{"compound": "amorphous InGaZnO4", "system": "In atom (neighbours O at 2.15, 2.15, 2.28, 2.28 and 2.43 Å; nearest metal Zn at 2.98 Å; 1.89 Å from the defect) with the most spin in its sphere at an O vacancy (charge +1; the missing O was bonded to 1 In, 1 Ga and 1 Zn; nearest metals In at 1.9 Å, Zn at 2.1 Å, Ga at 2.3 Å, In at 3.0 Å and In at 3.4 Å)", "method": "HSE06 on r2SCAN geometries", "remark": "not checked against measurements; a learned potential made the glass; it may ionize in a larger cell; this method's Ga and In couplings were 30 to 70% too small in two measured radicals; the isotropic part lacks core polarization; this form is never the stable one in HSE06", "isotropic hyperfine constant A_iso of ¹¹⁵In [MHz]": 3824, "principal value of A(¹¹⁵In) with the smallest magnitude [MHz]": 3772, "¹¹⁵In A-tensor principal value (middle by absolute value) [MHz]": 3774, "¹¹⁵In HFCC (largest-magnitude principal component) [MHz]": 3928}
{"compound": "near-interface oxygen vacancy in a-ZrO2/a-Al2O3", "system": "4.1 Å into the amorphous ZrO2 from interface 2, at a site bonded to 3 Zr", "method": "HISS", "remark": "one site in one model; the glass itself may hold the carrier; not converged with the cell's size; a lower structure may be missing; the same calculation in HSE06 missed its lab check", "E(+2/0) − EV, with EV of amorphous ZrO2 [eV]": 5.01}
{"compound": "N on O's site with added F near the interface of amorphous Al2O3 on amorphous InGaZnO4", "system": "0.2 Å into the amorphous InGaZnO4 from interface 1", "method": "HISS", "remark": "one site in one model; a metastable level in HSE06; the glass itself may hold the carrier; includes a wider rearrangement of the stack; the same calculation in HSE06 missed its lab check", "E(+2/+1) − EV, with EV of amorphous InGaZnO4 [eV]": 2.85}
{"compound": "a-Si3N4 with 4.3 NH2 sites and 4.3 NH sites per nm² of surface", "system": "O atom (in C2H4O; bonded to C, and to Si of the surface) of reacted MeCHO (inserted into a surface Si-N bond), coverage 0.86 per nm²", "method": "PBEsol ΔSCF on r2SCAN+rVV10 geometries", "remark": "its lab check passed, but had no case like this; one small patch, and a learned potential made the glass; the surface is metastable, as it has a lower form; other products may be lower", "O 1s BE (vs. E_vac of the adsorbate-free surface, one-point calibration to experiment) [eV]": 535.44}
{"compound": "clean W(110)", "system": "reaction [C2H5S]* + HfCp(NMe2)3 → NMe2* + [C2H5S]Hf(C5H5)(NMe2)2 (HfCp(NMe2)3 = (cyclopentadienyl)tris(dimethylamido)hafnium) at a full inhibitor layer of ethanethiol (bound by EtSH → C2H5S* + ½ H2; 6.1 per nm²), less one molecule per cell,, 1.48 nm² cell, gas at 10 Pa", "method": "transition-state theory on r2SCAN+rVV10", "remark": "not checked against measurements; from a constrained structure, not a true saddle; the final products' energy is unknown; with estimated vibrations", "log10 of the net rate per site in s⁻¹ at 150 °C, ignoring competing reactions": -28.4, "log10 of the net rate per site in s⁻¹ at 250 °C, ignoring competing reactions": -24.3, "log10 of the net rate per site in s⁻¹ at 350 °C, ignoring competing reactions": -21.5}
{"compound": "TiSi2", "space_group": "Fddd", "system": "vacancy-mediated gold diffusion, on Si's site, paired with a vacancy of Si, axes a < b < c", "method": "optB86b-vdW on r2SCAN geometries", "remark": "not checked against measurements; activation energies built on it missed their lab check", "migration barrier within the (001) plane [eV]": 1.15, "upper-bound activation energy for migration in three dimensions [eV]": 1.21, "maximum saddle-point energy of the dopant-moving jumps, with the lowest dopant–vacancy pair as zero [eV]": 0.94}
{"compound": "an isolated pair of neutral Fe and Re atoms", "system": "lowest electronic state found, spin-unrestricted", "method": "scalar-relativistic MP2", "remark": "less sure, as one determinant describes the pair poorly; unlike r2SCAN's", "Nα − Nβ at R = 1.6 Å": 1}
{"compound": "amorphous In-Ga oxide (In:Ga = 3:1)", "system": "O atom (bonded to 2 In and 1 Ga at 2.03 to 2.08 Å), defect-free, quenched sample 4", "method": "LAK on r2SCAN geometries", "remark": "such values missed their lab check; a learned potential made the glass", "oxygen-17 quadrupolar coupling C_Q [MHz]": 4.91}